Computed values

crystal, symmetry, case, functional, εzz (z normal to the (001) plane) [%]
BaTeSe2, No. 99, +1% biaxial strain in the (001) plane, r²SCAN, -0.356